Computed values

At the r2SCAN (VASP, free layers: 2, k points: 12, layers: 4) level, an O adlayer on a monolayer Rh film on the Ag(111) substrate shows an E$_{ad}$ of O at 1/4 ML coverage of -3.20 eV.
According to HSE06 with spin–orbit coupling, substitutional Al on Si site 5 (6 Ti and 3 Si neighbors) in the film of the amorphous Ti$_{0.50}$Si$_{0.50}$/Si contact (sample 2) has an impurity segregation energy from the bulk of -0.69 eV and an electron Schottky barrier shift Δφ$_{Bn}$ of -0.004 eV.
At the PET-MAD (a learned potential) level, a Σ5(310) grain boundary in Rh with B in hole 1 shows a ΔE$_{seg}$ per defect of -1.10 eV, a grain boundary energy of 0.58 J/m2 and a volume expansion per unit boundary area of 0.495 Å.
According to CCSD(T) (PySCF, basis: cc-pV(T+d)Z), H$_{3}$Si–Cl bond insertion by BF has a barrier to insertion of 63.17 kJ/mol.
According to the mean of r2SCAN and BEEF-vdW, O$_{2}$ with 1/4 ML coadsorbed O on a single-layer Pd film on Ru(0001) has an E$_{act}$ (O$_{2}$ diss.) of 1.06 eV, an E$_{ads}$(O$_{2}$, dissociative) of 0.15 eV and a φ of the starting surface before O$_{2}$ is added of 6.12 eV.
According to r2SCAN (VASP, on a learned potential's structure, cutoff ev: 450, mesh ang: 45), the Cu Σ27(115) grain boundary has a grain boundary energy of 0.805 J/m2.
According to r2SCAN (VASP, relaxed, k points: 4), P for Ge in the film (site 5, with 3 Ti and 2 Si as neighbours) at a contact of amorphous Ti0.33(Si,Ge)0.67 on Si0.5Ge0.5, sample 3 has an impurity segregation energy from the bulk of -1.32 eV, an electron Schottky barrier shift Δφ$_{Bn}$ of 0.05 eV and a volume increase due to the dopant of -2.81 Å³.
At the r2SCAN (VASP, unrelaxed, k points: 4, spin orbit: False) level, Sn substituting for Si in plane 3 (site 1, 4 Si neighbors) at the a-Mo$_{0.33}$Si$_{0.67}$/Si interface, sample 2 shows an impurity segregation energy from the bulk of 0.14 eV and an electron Schottky barrier shift Δφ$_{Bn}$ of -0.01 eV.
According to RPA (GPAW, free layers: 2, k points: 12, layers: 4), an O adlayer on a monolayer Pd film on the Os(0001) substrate has an O adsorption energy (θ = 1/2 → 1 ML) of 0.87 eV.
At the r2SCAN (VASP) level, oxygen on a monolayer of Pt on Ru(0001), after 3 L of O2 at 350 K shows an adsorption energy E$_{ads}$ of the final O adatoms of -0.43 eV and an average E$_{ads}$ of O of -0.37 eV.
At the r2SCAN (our DFT code, on VASP's structure) level, Al substituting for Si in atomic layer 1 (site 2, coordinated by 1 Ti, 2 Ge and 2 Si) in sample 2 of an amorphous Ti$_{0.33}$(Si,Ge)0.67 contact on Si$_{0.5}$Ge$_{0.5}$ shows an impurity segregation energy from the bulk of -0.33 eV and an electron Schottky barrier shift Δφ$_{Bn}$ of 0.180 eV.
According to HSE06 (our DFT code, on a learned potential's structure, coarse mesh), the O-doped Cu Σ27(115) grain boundary (open substitutional site, 3× cell) has a ΔE$_{seg}$ per defect of 0.0400 eV.
According to r2SCAN (VASP, unrelaxed), substitutional As on Ge site 3 of plane 5, with 2 Ge and 2 Si nearest neighbors, in sample 22 of an amorphous Ti$_{0.50}$(Si,Ge)0.50 contact to Si$_{0.5}$Ge$_{0.5}$ has an impurity segregation energy from the bulk of -0.24 eV and an electron Schottky barrier shift Δφ$_{Bn}$ of -0.870 eV.
According to HSE06 (VASP), O/Ir(1 ML)/Pt/Pd(111) has an E$_{ad}$ of O at 1/4 ML coverage of -2.05 eV and a change in work function at a coverage of 1/4 monolayer of 0.17 eV.
At the LDA (SIESTA, on a learned potential's structure, basis: double-ζ polarised, mesh ang: 28, reach ang: 12, transmission mesh ang: 130) level, a Σ5(310) grain boundary in copper with carbon segregated to interstitial site 3 shows a specific resistance of 0.616 fΩ m².
At the LDA (CP2K, on a learned potential's structure) level, a Σ5(310) GB in Cu with S substituted at the compressed site shows a specific resistance of 0.726 fΩ m².
At the r2SCAN level, a Σ5(210) grain boundary in Rh with B at interstitial site 1 and substitutional Si at the tight site shows a volume expansion per unit boundary area of 1.23 Å and a specific resistance of 0.897 fΩ m².
According to r2SCAN (VASP, relaxed, arrangements: 3, test path: True), the Na diffusion step along O-Si⁴⁺-O in a-SiO$_{2}$ (model A, site 40, θ(Si-O-Si) = 128°, 128°) has a migration barrier of 0.81 eV.
According to HSE06, one Pb atom migrating along the O-Ge-O linkage (germanium in place of Si⁴⁺) around site 1 at the interface of SiO$_{2}$ with (111)-oriented silicon (model B, Si-O-Si angles 124° and 143°) has a formation energy with respect to the atom in crystalline silicon of 1.53 eV.
At the r2SCAN (VASP, relaxed, arrangements: 3) level, the Si diffusion jump along the Si³⁺-O-Si⁴⁺ linkage at the +3.2% strained Si(110)/SiO$_{2}$ interface (model C, across 13, ∠Si-O-Si = 136°) shows a net energy change on hopping of 0.07 eV.
At the PET-MAD (a learned potential) level, a Σ5(310) grain boundary in molybdenum with sulfur segregated to interstitial site 1 shows a ΔE$_{seg}$ per defect of -2.58 eV and a volume expansion per unit boundary area of 0.748 Å.
At the kinetic Monte Carlo on r2SCAN (VASP) level, oxygen on Ti(0001), after 37 L of O2 at 400 K shows an oxygen coverage θ$_{O}$ of 0.51 ML.
At the PET-MAD (a learned potential) level, oxygen on Os(0001), after 30 L of O2 at 400 K shows an adsorption energy E$_{ads}$ of the final O adatoms of -2.24 eV and an average E$_{ads}$ of O of -3.02 eV.
At the r2SCAN (CP2K, on a learned potential's structure) level, the Sb jump along Si(0)–Si(II)–O in model C of a thick interface between Si(001) and SiO$_{2}$ (case 30, Si–Si distance 2.33 Å, Si–O–Si angle 141°) shows a formation energy with respect to the atom in crystalline silicon of 3.07 eV.
At the r2SCAN level, substitutional Sb on Si site 13 (5 Ti and 4 Si neighbors) in the film of the amorphous Ti$_{0.33}$Si$_{0.67}$/Si contact (sample 4) shows a volume increase due to the dopant of 9.04 Å³, an energy retained once the dopant has been removed of 0.0011 eV and an absolute residual volume change after dopant removal of 0.11 Å³.
According to BEEF-vdW (VASP), O$_{2}$ on clean Re(0001) has an E$_{act}$ (O$_{2}$ diss.) of 0.00 eV, an E$_{ads}$(O$_{2}$, dissociative) of -6.76 eV and a φ of the starting surface before O$_{2}$ is added of 5.25 eV.
According to the mean of r2SCAN and BEEF-vdW, O2 on Mo(110), bare has an E$_{act}$ (O$_{2}$ diss.) of 0.00 eV, an E$_{ads}$(O$_{2}$, dissociative) of -8.25 eV and a φ of the starting surface before O$_{2}$ is added of 4.71 eV.
According to r2SCAN (CP2K, on a learned potential's structure, mesh ang: 28, transmission mesh ang: 130), a Σ13(510) grain boundary in Mo with O in hole 1 and O in hole 3 has a specific resistance of 1.403 fΩ m².
According to r2SCAN, a Σ3(112) grain boundary in W with H in hole 1 and Si for its roomy atom, in a 3-fold cell has a ΔE$_{seg}$ per defect of -0.31 eV, a grain boundary energy of 0.57 J/m2, a volume expansion per unit boundary area of 0.493 Å and a specific resistance of 1.275 fΩ m².
At the the mean of r2SCAN and BEEF-vdW level, oxygen on a monolayer of Al on Ir(111) shows an O adsorption energy (θ = 1/2 → 1 ML) of -5.05 eV and an energy of interchanging the first and second layers of the O-covered surface of 1.3 eV per atom.
At the r2SCAN (VASP, relaxed) level, S for Si in plane 2 (site 1, with 4 Si as neighbours) at a contact of amorphous Ti0.50Si0.50 on Si, sample 14 shows an impurity segregation energy from the bulk of -1.77 eV, an electron Schottky barrier shift Δφ$_{Bn}$ of 0.000 eV and a volume increase due to the dopant of -10.4 Å³.
At the BEEF-vdW (Quantum ESPRESSO, free layers: 2, k points: 12, layers: 4) level, O$_{2}$ on clean V(110) shows an E$_{act}$ (O$_{2}$ diss.) of 0.00 eV, an E$_{ads}$(O$_{2}$, dissociative) of -9.93 eV and a φ of the starting surface before O$_{2}$ is added of 4.92 eV.